Computed values

| formula | symmetry | functional | formation enthalpy [eV atom⁻¹] |
|---|---|---|---|
| EuNiIn5 | P4/mmm | BEEF-vdW | -0.3 |